Simulation summary

crystalline Ir3Cu/amorphous HfO2 stack by DFT (r2SCAN) (remark: a learned potential made the glass) → metal work function after separation from the dielectric 5.354 eV, ideal work of separation with unrelaxed surfaces 1.300 J m-2
largely disordered Sc3Cd/amorphous HfO2 stack by DFT (r2SCAN) (remark: a learned potential made the glass) → metal work function after separation from the dielectric 3.206 eV, ideal work of separation with unrelaxed surfaces 4.409 J m-2
crystalline AgRe/amorphous HfO2 stack by DFT (r2SCAN) (remark: a learned potential made the glass) → metal work function after separation from the dielectric 4.590 eV, ideal work of separation with unrelaxed surfaces 1.577 J m-2
TaTi/amorphous ZrO2 stack by DFT (r2SCAN) (remark: a learned potential made the glass) → metal work function after separation from the dielectric 3.673 eV, ideal work of separation with unrelaxed surfaces 4.268 J m-2
Ni3Ir/amorphous Al2O3 stack by DFT (r2SCAN) (remark: a learned potential made the glass) → metal work function after separation from the dielectric 4.421 eV, ideal work of separation with unrelaxed surfaces 1.653 J m-2
Zr3Si/amorphous Al2O3 stack by DFT (r2SCAN) (remark: a learned potential made the glass) → metal work function after separation from the dielectric 3.273 eV, ideal work of separation with unrelaxed surfaces 2.777 J m-2
MgNi/amorphous Al2O3 stack by DFT (r2SCAN) (remark: a learned potential made the glass) → metal work function after separation from the dielectric 3.297 eV, ideal work of separation with unrelaxed surfaces 1.611 J m-2
Ni3Mo/amorphous ZrO2 stack by DFT (r2SCAN) (remark: a learned potential made the glass) → metal work function after separation from the dielectric 4.458 eV, ideal work of separation with unrelaxed surfaces 2.071 J m-2
Ti3Tc/amorphous Al2O3 stack by DFT (r2SCAN) (remark: a learned potential made the glass) → metal work function after separation from the dielectric 3.541 eV, ideal work of separation with unrelaxed surfaces 3.685 J m-2
largely disordered AlLu on amorphous ZrO2 with 4.5 O/nm² between them by DFT (r2SCAN) (remark: a learned potential made the glass) → metal work function after separation from the dielectric 3.458 eV
crystalline MoNi/amorphous HfO2 stack by DFT (r2SCAN) (remark: a learned potential made the glass) → metal work function after separation from the dielectric 4.283 eV, ideal work of separation with unrelaxed surfaces 2.599 J m-2
largely disordered MgZr/amorphous HfO2 stack, with 4.5 O/nm² at the interface by DFT (r2SCAN) (remark: a learned potential made the glass) → metal work function after separation from the dielectric 3.572 eV
MoNi/amorphous ZrO2 stack by DFT (r2SCAN) (remark: a learned potential made the glass) → metal work function after separation from the dielectric 4.280 eV, ideal work of separation with unrelaxed surfaces 2.533 J m-2
crystalline Zr3Ta/amorphous HfO2 stack, with 2 O/nm² at the interface by DFT (r2SCAN) (remark: a learned potential made the glass) → metal work function after separation from the dielectric 3.964 eV, ideal work of separation with unrelaxed surfaces 4.038 J m-2
crystalline V3TaC4/amorphous ZrO2 stack, with 7 O/nm² at the interface by DFT (r2SCAN) (remark: a learned potential made the glass) → metal work function after separation from the dielectric 5.674 eV
Pb3Mo on amorphous ZrO2 by DFT (r2SCAN) (remark: a learned potential made the glass) → metal work function after separation from the dielectric 3.940 eV, ideal work of separation with unrelaxed surfaces 0.233 J m-2
W3Ni/amorphous ZrO2 stack by DFT (r2SCAN) (remark: a learned potential made the glass) → metal work function after separation from the dielectric 4.372 eV, ideal work of separation with unrelaxed surfaces 2.899 J m-2
Rh3Ru/amorphous ZrO2 stack by DFT (r2SCAN) (remark: a learned potential made the glass) → metal work function after separation from the dielectric 4.768 eV, ideal work of separation with unrelaxed surfaces 1.845 J m-2
Ni3W/amorphous Al2O3 stack by DFT (r2SCAN) (remark: a learned potential made the glass) → metal work function after separation from the dielectric 4.442 eV, ideal work of separation with unrelaxed surfaces 1.538 J m-2
CoTi/amorphous ZrO2 stack by DFT (r2SCAN) (remark: a learned potential made the glass) → metal work function after separation from the dielectric 3.616 eV, ideal work of separation with unrelaxed surfaces 3.803 J m-2
largely disordered BeHf/amorphous ZrO2 stack, with 4.5 O/nm² at the interface by DFT (r2SCAN) (remark: a learned potential made the glass) → metal work function after separation from the dielectric 3.689 eV
largely disordered Y3Ti/amorphous ZrO2 stack, with 7 O/nm² at the interface by DFT (r2SCAN) (remark: a learned potential made the glass) → metal work function after separation from the dielectric 3.101 eV
crystalline Ti3ScN4/amorphous Al2O3 stack by DFT (r2SCAN) (remark: a learned potential made the glass) → metal work function after separation from the dielectric 2.415 eV, ideal work of separation with unrelaxed surfaces 1.220 J m-2
HfLu/amorphous Al2O3 stack by DFT (r2SCAN) (remark: a learned potential made the glass) → metal work function after separation from the dielectric 3.082 eV, ideal work of separation with unrelaxed surfaces 4.122 J m-2
crystalline MoPt/amorphous Al2O3 stack, with 7 O/nm² at the interface by DFT (r2SCAN) (remark: a learned potential made the glass) → metal work function after separation from the dielectric 5.728 eV, ideal work of separation with unrelaxed surfaces 2.056 J m-2
Sb3Tc/amorphous Al2O3 stack by DFT (r2SCAN) (remark: a learned potential made the glass) → metal work function after separation from the dielectric 4.431 eV, ideal work of separation with unrelaxed surfaces 0.244 J m-2
crystalline NbZrN2 on amorphous Al2O3 with 2 O/nm² between them by DFT (r2SCAN) (remark: a learned potential made the glass) → metal work function after separation from the dielectric 4.757 eV, ideal work of separation with unrelaxed surfaces 3.598 J m-2
largely disordered NiZr on amorphous HfO2 with 2 O/nm² between them by DFT (r2SCAN) (remark: a learned potential made the glass) → metal work function after separation from the dielectric 3.922 eV, ideal work of separation with unrelaxed surfaces 3.989 J m-2
NbW on amorphous ZrO2 by DFT (r2SCAN) (remark: a learned potential made the glass) → metal work function after separation from the dielectric 3.928 eV, ideal work of separation with unrelaxed surfaces 3.175 J m-2
Al3Ag on amorphous HfSiO4 by DFT (r2SCAN) (remark: a learned potential made the glass) → metal work function after separation from the dielectric 4.170 eV, ideal work of separation with unrelaxed surfaces 1.104 J m-2
largely disordered ReTl/amorphous ZrO2 stack, with 7 O/nm² at the interface by DFT (r2SCAN) (remark: a learned potential made the glass) → metal work function after separation from the dielectric 4.366 eV
Os/amorphous HfO2 stack by DFT (r2SCAN) (remark: a learned potential made the glass) → metal work function after separation from the dielectric 4.878 eV, ideal work of separation with unrelaxed surfaces 2.292 J m-2